First-principles data

SrPtSi in P213 was studied in WC, where its density of states within about 0.4 eV of the Fermi level equals 0.255 states/eV per atom.
Neutral N<sub>i</sub> in ZrHfCN in No. 123 (32-atom supercell) was studied in GGA-PBEsol, where its density of states within about 0.4 eV of the Fermi level equals 0.229 states/eV per atom.
Ga<sub>Pt</sub> (next to 6 Cu and 6 Pt) in Cu<sub>3</sub>Pt<sub>2</sub>Ir in No. 156 (with 25% gallium) was studied in GGA-PBEsol, where its density of states within about 0.4 eV of the Fermi level equals 0.781 states/eV per atom and its largest spin moment on one atom equals 0.004 μB.
Within BLYP, As substituting for Si (next to 6 Co and 3 Ti) in TiCoSi in P-62m (16.7% As) is found to have a density of states within about 0.4 eV of the Fermi level of 0.854 states/eV per atom.
Cd<sub>In</sub> in AuIn<sub>2</sub>Sb<sub>3</sub> in No. 8 (1 of 10 replaced) was studied in GGA-PBEsol, where its density of states within about 0.4 eV of the Fermi level equals 0.491 states/eV per atom.
Within GGA-PBE, ordered LaNi<sub>2</sub>Si<sub>1.5</sub>Ge<sub>0.5</sub> in No. 38 is found to have a density of states within about 0.4 eV of the Fermi level of 0.732 states/eV per atom and an energy of mixing from LaNi2Ge2 and LaNi2Si2 in the I4/mmm structure of -1.627 meV/atom.
Within GGA-PBEsol, neutral V<sub>Sc</sub> in Sn<sub>3</sub>Sc in No. 194 (24-atom supercell) is found to have a density of states within about 0.4 eV of the Fermi level of 0.559 states/eV per atom.
Hf<sub>3</sub>WSe<sub>8</sub> in No. 25 was studied in rVV10, where its density of states within about 0.4 eV of the Fermi level equals 0.437 states/eV per atom.
Within vdW-DF-cx, PbBiK in No. 74 (remark: doubtful: the k-mesh, or the interpolation on it, may be too coarse) is found to have a density of states within about 0.4 eV of the Fermi level of 0.409 states/eV per atom.
Within GGA-PBEsol, In<sub>Tl</sub> in Zintl phase sodium thallide (with 12.5% indium) is found to have a density of states within about 0.4 eV of the Fermi level of 0.285 states/eV per atom.
Ge<sub>P</sub> (site 1 of 6) in ordered Ta<sub>0.5</sub>Nb<sub>0.5</sub>P in No. 8 (with 8.33% germanium) was studied in GGA-PBE, where its density of states within about 0.4 eV of the Fermi level equals 0.272 states/eV per atom.
Si<sub>8</sub>GeC<sub>3</sub> in No. 6 was studied in GGA-PBEsol (remark: doubtful), where its density of states within about 0.4 eV of the Fermi level equals 0.177 states/eV per atom.
Ta2Si in I4/mcm was studied in r²SCAN, where its density of states within about 0.4 eV of the Fermi level equals 0.541 states/eV per atom.
Within GGA-PBEsol, neutral V<sub>N</sub> (next to 3 Mo and 3 W) in ordered W<sub>0.25</sub>Mo<sub>0.75</sub>N in No. 187 (32-atom supercell) is found to have a density of states within about 0.4 eV of the Fermi level of 0.410 states/eV per atom.
Zr<sub>Hf</sub> in NbHfC<sub>2</sub> in No. 123 (1 of 8 replaced) was studied in r2SCAN+SOC, where its density of states within about 0.4 eV of the Fermi level equals 0.257 states/eV per atom.
NbWSe2Te2 in P-6m2 was studied in rev-vdW-DF2 (remark: doubtful), where its density of states within about 0.4 eV of the Fermi level equals 0.498 states/eV per atom.